DFT results

With DFT-PBEsol, we obtain for a neutral Sn-site vacancy (VSn) (site 1 of 2) in MgZnSn₃O₈ (Cm, No. 8) (26-atom cell) a net magnetic moment of the simulation cell (spin only) of 4 μ_B and a largest atomic spin magnetic moment of 0.453 μ_B. With DFT-r2SCAN, we obtain for CsLi3Nb4S12 (Im-3) a formation energy from the elements of -1.11 eV/atom. Calculations on RbLiZnO₂(1 0 0) surface (I-4m2, No. 119) (7.0 Å film) with DFT (LDA) yield a CBM depth below vacuum of 2.22 eV. Calculations on Ti2TaVN2 (P4mm) with DFT-PBEsol yield a DOS within ~0.4 eV of E_F of 0.537 states/eV per atom. With DFT-r2SCAN, we obtain for neutral antisite Te on the Ti sublattice (Te_{Ti}) (7-fold site) in Ti₃VTe₆ (R-3, No. 148) (30-atom cell) a DOS within ~0.4 eV of E_F of 0.553 states/eV per atom, an electron spin polarization in an energy window around E_F of 46.94 %, a net magnetic moment of the simulation cell (spin only) of 11.57 μ_B and a largest atomic spin magnetic moment of 2.453 μ_B. Calculations on Y₃Ag₂In (P4/mmm, No. 123) with TM (remark: doubtful: it includes the strain energy of another functional's geometry) yield a formation energy from the elements of -0.37 eV/atom. With SevenNet-l3i5 (machine-learned potential), we obtain for Pd substituting for Cu (site 1 of 2) in Ag3Cu4 (R3) (1 in 16) a substitution energy E_sub of -0.44 eV. With DFT-PBEsol, we obtain for neutral antisite Mn on the Ge sublattice (MnGe) (site 1 of 3) in La₂Cu₃MnGe₄ (P-4m2, No. 115) (30-atom cell, from the pure elements) a formation energy of 1.50 eV. Calculations on Cs₄AuBr₃ (Cmmm, No. 65) with DFT-r2SCAN yield a theoretical band gap E_g of 3.74 eV. Calculations on a substitutional Se impurity at the Ga site (SeGa) in hexagonal YGaO₃ (P6₃cm, No. 185) (1 in 6) with DFT-HSE06 yield an a of 6.152 Å, a c-axis lattice parameter of 11.55 Å, a mean distance between the dopant and its 5 nearest neighbours of 2.206 Å and a per-atom volume change ΔV/V_0 of 3.107 %. With DFT-PBEsol, we obtain for a slab model of the (100) surface of Ba₂PtPd (about 11 Å thick (on the ordered crystal's own axes), with Ni for the outermost Pd) a mean distance to the closest neighbouring atom of 2.766 Å, a vertical height h between the lowest and highest atoms of 9.274 Å and a substituent–host nearest-neighbor distance in the film of 2.424 Å. With DFT-r2SCAN, we obtain for TaVCrCo (I4/mmm, No. 139) (remark: doubtful) a crystal density of 10.51 g/cm^3, a mean distance to the closest neighbouring atom of 2.594 Å, an a of 4.261 Å, a c-axis lattice parameter of 11.94 Å, an average distance from Ta to its 14 nearest neighbors of 2.772 Å and an average distance from V to its 14 nearest neighbors of 2.775 Å.